Computed values

| compound | symmetry | method | largest persistent d-electron local moment in the paramagnet [μ_B] | largest equal-time local magnetic moment of any d shell [μ_B] | QP mass enhancement |
|---|---|---|---|---|---|
| V5MnFe4 | P4/mmm | PBEsol+DMFT | 0.760 | 1.879 | 1.807 |
| Ta3MoN2 | P3m1 | PBEsol+DMFT | 0.129 | 1.777 | 1.062 |